DFT results

With r2SCAN, we obtain for La3NiAl3Si2 (#189) an electric field gradient V_zz at Si of -5.28 ×10²¹ V/m² and a η of the EFG at Si of 0.00.
With r2SCAN+rVV10, we obtain for Sr2MnZrSe5 (#36) an electric field gradient V_zz at Mn of 5.00 ×10²¹ V/m², a η of the EFG at Mn of 0.62, a Mn quadrupolar coupling constant C_Q (absolute value) of 39.9 MHz, a maximum manganese nuclear quadrupole resonance (NQR) frequency of 11.2 MHz, an electric field gradient V_zz at Zr of -6.54 ×10²¹ V/m² and a η of the EFG at Zr of 0.22.
With r2SCAN, we obtain for YMgAl (#194) an electric field gradient V_zz at Al of -0.93 ×10²¹ V/m², a η of the EFG at Al of 0.00, an Al quadrupolar coupling constant C_Q (absolute value) of 3.31 MHz and a maximum aluminum nuclear quadrupole resonance (NQR) frequency of 0.992 MHz.
With r2SCAN, we obtain for YbPd3B (#221) an electric field gradient V_zz at Pd of -5.62 ×10²¹ V/m², a η of the EFG at Pd of 0.03, a Pd quadrupolar coupling constant C_Q (absolute value) of 89.7 MHz, a maximum palladium nuclear quadrupole resonance (NQR) frequency of 26.9 MHz and an electric field gradient V_zz at B of 0.01 ×10²¹ V/m².
Calculations on C10H10ClNO4 (#11) with r2SCAN+rVV10 yield an electric field gradient V_zz at N of 2.78 ×10²¹ V/m², a η of the EFG at N of 0.79, a N quadrupolar coupling constant C_Q (absolute value) of 1.37 MHz, a maximum nitrogen nuclear quadrupole resonance (NQR) frequency of 1.30 MHz, an electric field gradient V_zz at Cl of 35.0 ×10²¹ V/m² and a η of the EFG at Cl of 0.10.
Calculations on La2Rh12Sb7 (#147) with r2SCAN yield an electric field gradient V_zz at La of -0.73 ×10²¹ V/m², a η of the EFG at La of 0.00, a La quadrupolar coupling constant C_Q (absolute value) of 3.62 MHz and a maximum lanthanum nuclear quadrupole resonance (NQR) frequency of 0.775 MHz.
Calculations on La3MoO6 (#148) with r2SCAN+U yield an electric field gradient V_zz at La of -10.8 ×10²¹ V/m², a η of the EFG at La of 0.53, a La quadrupolar coupling constant C_Q (absolute value) of 53.7 MHz and a maximum lanthanum nuclear quadrupole resonance (NQR) frequency of 11.2 MHz.
Calculations on RaSi7P10 (#1) with r2SCAN yield an electric field gradient V_zz at Ra of -10.3 ×10²¹ V/m² and a η of the EFG at Ra of 0.76.
With r2SCAN+rVV10, we obtain for Tl3AcU2Te6 (#12) an electric field gradient V_zz at Ac of 5.34 ×10²¹ V/m² and a η of the EFG at Ac of 0.33.
Calculations on YFeNi (Imma) with r2SCAN yield an electric field gradient V_zz at Y of 2.69 ×10²¹ V/m², a η of the EFG at Y of 0.95, an electric field gradient V_zz at Fe of -4.11 ×10²¹ V/m², a η of the EFG at Fe of 0.11, an electric field gradient V_zz at Ni of -1.36 ×10²¹ V/m² and a η of the EFG at Ni of 0.92.
Calculations on AgPdTe (#129) with r2SCAN yield an electric field gradient V_zz at Ag of -3.06 ×10²¹ V/m², a η of the EFG at Ag of 0.00, an electric field gradient V_zz at Pd of 2.86 ×10²¹ V/m², a η of the EFG at Pd of 0.00, a Pd quadrupolar coupling constant C_Q (absolute value) of 45.7 MHz and a maximum palladium nuclear quadrupole resonance (NQR) frequency of 13.7 MHz.
With r2SCAN, we obtain for NaSbBr2F4 (#84) an electric field gradient V_zz at Na of 0.52 ×10²¹ V/m², a η of the EFG at Na of 0.00, a Na quadrupolar coupling constant C_Q (absolute value) of 1.31 MHz, a maximum sodium nuclear quadrupole resonance (NQR) frequency of 0.653 MHz, an electric field gradient V_zz at Sb of -9.65 ×10²¹ V/m² and a η of the EFG at Sb of 0.03.
With r2SCAN, we obtain for TaAl2 (#62) an electric field gradient V_zz at Ta of -6.42 ×10²¹ V/m², a η of the EFG at Ta of 0.02, a Ta quadrupolar coupling constant C_Q (absolute value) of 492 MHz and a maximum tantalum nuclear quadrupole resonance (NQR) frequency of 105 MHz.
With r2SCAN, we obtain for Ti2Ir2In (P4/mbm) an electric field gradient V_zz at Ti of 5.47 ×10²¹ V/m², a η of the EFG at Ti of 0.56, a Ti quadrupolar coupling constant C_Q (absolute value) of 32.7 MHz, a maximum titanium nuclear quadrupole resonance (NQR) frequency of 6.78 MHz, an electric field gradient V_zz at In of 7.80 ×10²¹ V/m² and a η of the EFG at In of 0.00.
With r2SCAN, we obtain for YMn2Al2C (#123) an electric field gradient V_zz at Al of -0.63 ×10²¹ V/m², a η of the EFG at Al of 0.00, an Al quadrupolar coupling constant C_Q (absolute value) of 2.24 MHz, a maximum aluminum nuclear quadrupole resonance (NQR) frequency of 0.672 MHz, an electric field gradient V_zz at C of 3.40 ×10²¹ V/m² and a η of the EFG at C of 0.00.
With r2SCAN+rVV10, we obtain for CsTl2NbS4 (#121) an electric field gradient V_zz at Nb of 3.73 ×10²¹ V/m², a η of the EFG at Nb of 0.00, a Nb quadrupolar coupling constant C_Q (absolute value) of 28.9 MHz, a maximum niobium nuclear quadrupole resonance (NQR) frequency of 4.81 MHz, an electric field gradient V_zz at S of -2.41 ×10²¹ V/m² and a η of the EFG at S of 0.91.
With r2SCAN+U+rVV10, we obtain for TiGeO3 (#87) an electric field gradient V_zz at Ti of 3.60 ×10²¹ V/m², a η of the EFG at Ti of 0.16, a Ti quadrupolar coupling constant C_Q (absolute value) of 21.5 MHz, a maximum titanium nuclear quadrupole resonance (NQR) frequency of 4.60 MHz, an electric field gradient V_zz at Ge of -23.6 ×10²¹ V/m² and a η of the EFG at Ge of 0.21.
Calculations on SrPd9Ge2 (I41/amd) with r2SCAN yield an electric field gradient V_zz at Sr of 0.27 ×10²¹ V/m², a η of the EFG at Sr of 0.00, a Sr quadrupolar coupling constant C_Q (absolute value) of 1.98 MHz, a maximum strontium nuclear quadrupole resonance (NQR) frequency of 0.329 MHz, an electric field gradient V_zz at Ge of 6.97 ×10²¹ V/m² and a η of the EFG at Ge of 0.17.
With r2SCAN, we obtain for Cu2AgZn2Al2 (#12) an electric field gradient V_zz at Zn of 1.12 ×10²¹ V/m², a η of the EFG at Zn of 0.43, a Zn quadrupolar coupling constant C_Q (absolute value) of 3.32 MHz, a maximum zinc nuclear quadrupole resonance (NQR) frequency of 0.961 MHz, an electric field gradient V_zz at Al of 0.26 ×10²¹ V/m² and a η of the EFG at Al of 0.05.
Calculations on Nb2MnPt3 (#65) with r2SCAN yield an electric field gradient V_zz at Nb of -0.91 ×10²¹ V/m², a η of the EFG at Nb of 0.36, a Nb quadrupolar coupling constant C_Q (absolute value) of 7.04 MHz, a maximum niobium nuclear quadrupole resonance (NQR) frequency of 1.16 MHz, an electric field gradient V_zz at Mn of -0.28 ×10²¹ V/m² and a η of the EFG at Mn of 0.22.
Calculations on BaSrCu2Ge2 (#164) with r2SCAN yield an electric field gradient V_zz at Ge of -4.22 ×10²¹ V/m², a η of the EFG at Ge of 0.00, a Ge quadrupolar coupling constant C_Q (absolute value) of 20.0 MHz and a maximum germanium nuclear quadrupole resonance (NQR) frequency of 3.33 MHz.
Calculations on W2RuB2 (#71) with r2SCAN yield an electric field gradient V_zz at B of -0.42 ×10²¹ V/m², a η of the EFG at B of 0.18, a B quadrupolar coupling constant C_Q (absolute value) of 0.411 MHz and a maximum boron nuclear quadrupole resonance (NQR) frequency of 0.207 MHz.
Calculations on SrAm2Se4 (I-42d) with r2SCAN+rVV10 yield an electric field gradient V_zz at Sr of 2.36 ×10²¹ V/m², a η of the EFG at Sr of 0.00, a Sr quadrupolar coupling constant C_Q (absolute value) of 17.4 MHz, a maximum strontium nuclear quadrupole resonance (NQR) frequency of 2.90 MHz, an electric field gradient V_zz at Se of 3.10 ×10²¹ V/m² and a η of the EFG at Se of 0.87.
Calculations on Ba2SrTaO6 (#14) with r2SCAN yield an electric field gradient V_zz at Ba of -5.96 ×10²¹ V/m², a η of the EFG at Ba of 0.23, a Ba quadrupolar coupling constant C_Q (absolute value) of 34.0 MHz, a maximum barium nuclear quadrupole resonance (NQR) frequency of 17.2 MHz, an electric field gradient V_zz at Sr of 2.43 ×10²¹ V/m² and a η of the EFG at Sr of 0.73.